Q: What does r2SCAN+rVV10 give for yttrium-doped wurtzite AlN (16.7% of cation sites) with dopants filling consecutive basal planes in turn (stress-free, Al40Y8N48 cell)?
A: The low-frequency dielectric constant for E ⊥ c, clamped cell is 9.61 and the static dielectric tensor component ε33 at fixed strain is 10.10.

Q: What does HSE06 ΔSCF on r2SCAN+rVV10 geometries give for an O atom (bonded to C, and to Ga of the surface; accepting an H bond from O) of intact adsorbed hexafluoroacetylacetone (enol) on amorphous InGaZnO₄ with 6.9 OH groups/nm² (coverage 0.86 per nm²) (remark: its lab check passed, but had no case like this; one small patch, and a learned potential made the glass; the surface is metastable, as it has a lower form; at best metastable, as a reacted form is lower; a bond of the surface opens)?
A: The O 1s BE (vs. E_vac of the adsorbate-free surface, one-point calibration to experiment) is 536.91 eV and the EB(O 1s) − EB(substrate O 1s) is 2.37 eV.

Task: estimate the DFT (r2SCAN) result for a free-standing 1.11 nm thick (0001) film of MoP in P-6m2 (7 atomic layers, both faces Mo-terminated, with 5.5 N atoms/nm² adsorbed in an ordered layer on the top face).
Answer: adsorption height of N relative to the highest film atom 0.93 Å and shortest N–Mo adsorbate–substrate distance 1.93 Å

Task: estimate the hybrid DFT (HSE06) result for hafnium-site iron (Fe_Hf) in baddeleyite-type HfO₂ (charge +1, spin 5/2, about C1 symmetry, nucleus: O with 1 Fe at 2.05 Å and 3 Hf at 2.10 to 2.22 Å, 2.05 Å from the atom with the most spin).
Answer: smallest-magnitude principal value of the ¹⁷O hyperfine tensor -9.97 MHz, ¹⁷O A-tensor eigenvalue of intermediate magnitude -10.2 MHz, largest-magnitude principal value of the ¹⁷O hyperfine tensor -20.7 MHz and A_iso^core(¹⁷O) 3.17 MHz